With PBEsol, we obtain for Hf$_3$SiC$_2$ in P6$_3$/mmc (compare: mixture) a volume in PBEsol of 14.23 Å³ per atom and a formation energy in PBEsol of -0.926 eV per atom.